First-principles data

Within PBE+D3, ordered SnS$_{0.5}$Se$_{1.5}$ (space group P-3m1) (P-3m1 atomic arrangement with 12% mixed pairs) (remark: doubtful: it includes the strain energy of another functional's geometry) is found to have a relative energy E$_{rel}$ (reference: P3m1 ordering) of 1.039 meV per atom. Within PBE, ordered Ga$_{0.625}$Al$_{0.375}$N (space group Cm) (Cm atomic arrangement with 58% mixed pairs) is found to have a relative energy E$_{rel}$ (reference: P3m1 ordering) of -2.602 meV per atom. Within PBE+D3(BJ), ordered Cd$_{0.5}$Zn$_{0.5}$Se$_{0.5}$Te$_{0.25}$S$_{0.25}$ (space group P3) (remark: doubtful: it includes the strain energy of another functional's geometry) is found to have a relative energy E$_{rel}$ (reference: P3m1 ordering) of -21.66 meV per atom. Within SCAN, MoSSe (space group P-3m1) (remark: doubtful: it includes the strain energy of another functional's geometry) is found to have a relative energy E$_{rel}$ (reference: P3m1 ordering) of 2.183 meV per atom. ZrTiTaN$_3$ (space group P-3m1) (P-3m1 atomic arrangement with 0% mixed pairs) was studied in PET-MAD-S 1.6 (machine-learned potential), where its relative energy E$_{rel}$ (reference: P3m1 ordering) equals 10.48 meV per atom. Within r²SCAN+D3(BJ), Sn$_3$S$_2$Se$_4$ (space group P-3m1) (P-3m1 atomic arrangement with 17% mixed pairs) is found to have a relative energy E$_{rel}$ (reference: P3m1 ordering) of 0.162 meV per atom. ordered WS$_{0.5}$Se$_{1.5}$ (space group P-3m1) was studied in LDA (remark: doubtful: it includes the strain energy of another functional's geometry), where its relative energy E$_{rel}$ (reference: P3m1 ordering) equals 1.343 meV per atom. Within LDA, trigonal ZrTaWC₃ (space group P-3m1) (P-3m1-type order, 33% pairs of dissimilar atoms) (remark: doubtful: it includes the strain energy of another functional's geometry) is found to have a relative energy E$_{rel}$ (reference: P3m1 ordering) of -2.601 meV per atom. Within PET-MAD-S 1.6 (machine-learned potential), W2S3Se (space group P-3m1) (P-3m1 order with 5% unlike pairs) (remark: doubtful: it includes the strain energy of another functional's geometry) is found to have a relative energy E$_{rel}$ (reference: P3m1 ordering) of 1.232 meV per atom. ordered InAs$_{0.5}$Sb$_{0.5}$ (space group Cc) was studied in PBE, where its relative energy E$_{rel}$ (reference: P3m1 ordering) equals -2.901 meV per atom. Zr$_2$CN (space group P-3m1) was studied in MACE-MPA-0 (machine-learned potential), where its relative energy E$_{rel}$ (reference: P3m1 ordering) equals 18.35 meV per atom. Within LAK, ZrNb3C2N2 (space group P-3m1) (P-3m1 order with 25% unlike pairs) (remark: doubtful: it includes the strain energy of another functional's geometry) is found to have a relative energy E$_{rel}$ (reference: P3m1 ordering) of -0.546 meV per atom. HfTiVN3 (space group P-3m1) (P-3m1 order with 0% unlike pairs) was studied in r²SCAN+rVV10 (remark: doubtful: it includes the strain energy of another functional's geometry), where its relative energy E$_{rel}$ (reference: P3m1 ordering) equals 6.984 meV per atom. ordered Cd$_{0.5}$Zn$_{0.5}$O (space group Pmc2$_1$) (Pm atomic arrangement with 67% mixed pairs) was studied in PBE (remark: doubtful: it includes the strain energy of another functional's geometry), where its relative energy E$_{rel}$ (reference: P3m1 ordering) equals -36.62 meV per atom. ordered MoS$_{1.5}$Se$_{0.5}$ (space group P-3m1) (P-3m1 atomic arrangement with 5% mixed pairs) was studied in GFN1-xTB (tight binding) (remark: doubtful: it relaxed to a cell whose proportions differ from the given one's by over 8%), where its relative energy E$_{rel}$ (reference: P3m1 ordering) equals 5.343 meV per atom. ZrMoN$_2$ (space group P-3m1) (P-3m1 atomic arrangement with 8% mixed pairs) was studied in LDA (remark: doubtful: it includes the strain energy of another functional's geometry), where its relative energy E$_{rel}$ (reference: P3m1 ordering) equals 19.23 meV per atom. ordered In$_{0.5}$Ga$_{0.5}$P (space group Pmc2$_1$) (Pm atomic arrangement with 67% mixed pairs) was studied in GFN1-xTB (tight binding), where its relative energy E$_{rel}$ (reference: P3m1 ordering) equals -17.08 meV per atom. ordered Sc$_{0.5}$Al$_{0.5}$N (space group Pmn2$_1$) (Pm atomic arrangement with 50% mixed pairs) was studied in r2SCAN (remark: doubtful: it includes the strain energy of another functional's geometry), where its relative energy E$_{rel}$ (reference: P3m1 ordering) equals -58.06 meV per atom. Within PET-OMAD-S (machine-learned potential), WSSe (space group P-3m1) (P-3m1 atomic arrangement with 15% mixed pairs) (remark: doubtful: it includes the strain energy of another functional's geometry) is found to have a relative energy E$_{rel}$ (reference: P3m1 ordering) of 2.836 meV per atom. Within PBE+D3(BJ), ordered AlSe$_{0.25}$S$_{0.75}$ (space group P-3m1) (P-3m1 atomic arrangement with 17% mixed pairs) is found to have a relative energy E$_{rel}$ (reference: P3m1 ordering) of -0.029 meV per atom and an orientationally averaged effective hole mass (harmonic average) of 0.569 m0. Pt$_3$Se$_4$Te$_2$ (space group P-3m1) (P-3m1 atomic arrangement with 33% mixed pairs) was studied in PBE (remark: doubtful: it includes the strain energy of another functional's geometry), where its relative energy E$_{rel}$ (reference: P3m1 ordering) equals 7.803 meV per atom. ordered ZrS$_{0.5}$Se$_{1.5}$ (space group P-3m1) (P-3m1 atomic arrangement with 25% mixed pairs) was studied in vdW-DF-cx (remark: doubtful: it includes the strain energy of another functional's geometry), where its relative energy E$_{rel}$ (reference: P3m1 ordering) equals 0.023 meV per atom. ZrNbN$_2$ (space group P-3m1) was studied in r2SCAN (remark: doubtful), where its relative energy E$_{rel}$ (reference: P3m1 ordering) equals 8.752 meV per atom. Zn2SeTe (space group Pmc21) (Pm order with 67% unlike pairs) was studied in PBEsol, where its relative energy E$_{rel}$ (reference: P3m1 ordering) equals -12.97 meV per atom. Within r2SCAN, ordered VS$_{1.5}$Se$_{0.5}$ (space group P-6m2) (P-6m2 atomic arrangement with 20% mixed pairs) (remark: doubtful: it includes the strain energy of another functional's geometry) is found to have a relative energy E$_{rel}$ (reference: P3m1 ordering) of -0.854 meV per atom. Within PBE+D2, ordered MoS$_{0.5}$Se$_{1.5}$ (space group P-3m1) (P-3m1 atomic arrangement with 5% mixed pairs) (remark: doubtful: it includes the strain energy of another functional's geometry) is found to have a relative energy E$_{rel}$ (reference: P3m1 ordering) of 1.026 meV per atom. Within SCAN, TaVN$_2$ (space group P-6m2) (P-6m2 atomic arrangement with 33% mixed pairs) (remark: doubtful: it includes the strain energy of another functional's geometry) is found to have a relative energy E$_{rel}$ (reference: P3m1 ordering) of 20.90 meV per atom. Within r²SCAN+rVV10, ordered AlTe$_{0.25}$Se$_{0.5}$S$_{0.25}$ (space group P3) (remark: doubtful: it includes the strain energy of another functional's geometry) is found to have a relative energy E$_{rel}$ (reference: P3m1 ordering) of -30.36 meV per atom. Within PET-OMat-S (machine-learned potential), ordered In$_{0.5}$Al$_{0.5}$N (space group Pmc2$_1$) is found to have a relative energy E$_{rel}$ (reference: P3m1 ordering) of -81.53 meV per atom. Within LDA, Sn5S8Se2 (space group P-3m1) (P-3m1 order with 10% unlike pairs) is found to have a relative energy E$_{rel}$ (reference: P3m1 ordering) of 0.014 meV per atom. HfZrVN3 (space group P-3m1) (P-3m1 order with 33% unlike pairs) was studied in PBE (remark: doubtful), where its relative energy E$_{rel}$ (reference: P3m1 ordering) equals 0.772 meV per atom. AlSb2PTe5 (space group P-3m1) (P-3m1 order with 33% unlike pairs) was studied in MACE-MPA-0 (machine-learned potential) (remark: doubtful: it includes the strain energy of another functional's geometry), where its relative energy E$_{rel}$ (reference: P3m1 ordering) equals 0.082 meV per atom.